Simulation summary

an ordinary near-interfacial Ge-Ge bond in atomistic model 2 of GeO2 on a Ge(001) substrate (0.3 Å into the Ge from interface 1, at a site bonded to 3 Ge + 1 O, Fermi level at the VBM of Ge) was studied in r2SCAN meta-GGA (remark: one site in one model; not checked against measurements), where its energy to form charge state +2 from the neutral as-built site equals 2.11 eV and its energy to form charge state 0 from the neutral as-built site equals 0.00 eV.